tetragonal ZnCd2Te3 (space group I-4m2), -3% uniaxial strain along [001], other dimensions held
functional: GGA-PBEsol
lowest optical phonon at the zone centre (negative if imaginary): 26.81 cm⁻¹

cubic Ag3Fe (space group Pm-3m)
functional: EAM (force field)
remark: not the ground state
volume: 16.0 Å³/atom

hexagonal Al2SeS (space group P-6m2)
functional: vdW-DF
calculated band gap: 1.60 eV

tetragonal Pd3Na (space group I4/mmm), +3% biaxial strain in the (001) plane
functional: LDA
density of states within about 0.2 eV of the Fermi level: 1.294 states/eV per atom
mean Fermi velocity: 1.805 10⁵ m/s

tetragonal CoFeB2 (space group I-4m2)
functional: LDA
remark: doubtful: it includes the strain energy of another functional's geometry
formation energy: -0.51 eV/atom

WO3 (space group Pm-3m), -3% biaxial strain in the (110) plane
functional: GGA-PBE
density: 7.091 g/cm³
mean distance to the nearest neighbour: 1.886 Å
shortest distance from W to its first shell of neighbours: 1.860 Å
longest distance from W to its first shell of neighbours: 1.912 Å
strain normal to the (110) plane: 2.341 %
expt.: unstrained WO3 (P21/c): density 7.16 g/cm³

trigonal NbC (space group P3m1)
functional: GGA-PBE
density of states within about 0.2 eV of the Fermi level: 0.424 states/eV per atom

tetragonal ZnPbSSe (space group P4/mmm)
functional: r²SCAN
volume: 23.1 Å³/atom